DFT results

ordered GaAs0.5Sb0.5 (P3m1, No. 156), 4 GPa | HSE06 | calculated minimum vertical band gap 0.308 eV; vs experimental value: GaAs0.5Sb0.5 (alloy, F-43m) at ambient pressure: band gap = 0.81 eV
Mo2TiSe6 (C2/m, No. 12), in the Zr2TiSe6 lattice | r2SCAN+rVV10 | lowest q = 0 optical phonon frequency ν_opt (minus sign if imaginary) -102.8 cm^-1
ordered Si0.5Ge0.5 (Pnnm, No. 58) | PET-OMat-S (machine-learned potential) | mean atomic volume 21.9 Å^3/atom
ScMo5 (Cmmm, No. 65) | MVS | D(E) averaged from about 0.2 eV below to about 0.2 eV above E_F 0.541 states/eV per atom
LuZnGa3 (I4mm) | AM05 | formation enthalpy -0.31 eV atom⁻¹
La2Zr2O5Te2 (I4/mmm), at 6 GPa | HSE06 | calculated E_gap 1.50 eV
SrPbCl4 (P4/mmm, No. 123) | r2SCAN-L | directionally averaged hole effective mass (harmonic mean) 1.443 m₀
V2WNb2 (R-3m) | PBEsol | compression modulus 211 GPa
ordered In0.6Al0.4P0.2Sb0.8 (R3m, No. 160), biaxial ε_∥ = +3%, (0001) plane | PET-OMat-S (machine-learned potential) | mean atomic volume 33.2 Å^3/atom
Na4BaP2 (R-3m, No. 166) | r2SCAN | formation enthalpy -0.67 eV atom⁻¹
Ba2GaTaO6 (Fm-3m, No. 225) | r2SCAN+D3(BJ) (remark: without LO-TO splitting) | highest optical phonon frequency at Γ 799 cm^-1
Sr2Cu3O5 (Cmmm, No. 65) | PET-OMat-S (machine-learned potential) | mean atomic volume 13.6 Å^3/atom